Calculated properties

We ran LDA on the (1 0 0) facet of orthorhombic Ag2S3 in #43 (t_film = 12.0 Å) and found that its ionization energy is 5.64 eV.